Task: estimate the r²SCAN+rVV10 result for the etch step *Ta + *OH + HCl(g) + H2O(g) → *Ta-Cl + H2O(g) + H2O(g) (HCl turning OH into H2O, with H2O as the proton's relay) on a-Ta2O5 surface with OH coverage of 4.7 nm⁻² (at a site with one Ta that starts bonded to O at 1.90, O at 1.90, O at 1.90, O at 2.04, O at 2.09 and O at 2.10 Å, 1.27 nm² cell) (remark: not checked against measurements; a better way to the gas may need less; one patch of a glass that a learned potential made; the surface is metastable, as it has a lower form).
Answer: desorption energy of both gaseous products 1.98 eV

Task: estimate the rev-vdW-DF2//r²SCAN+rVV10 result for the etch step *Al + *OH + HF(g) + HF(g) → *Al-F + HF(g) + H2O(g) (HF turning OH into H2O, with a second HF as the proton's relay) on hydroxylated (0001) surface of α-Al2O3 with a bridging OH density of 15.3 nm⁻² (1.37 nm² cell) (remark: not checked against measurements; a better way to the gas may need less; a surface atom is also pulled from its site).
Answer: desorption energy of both gaseous products 1.99 eV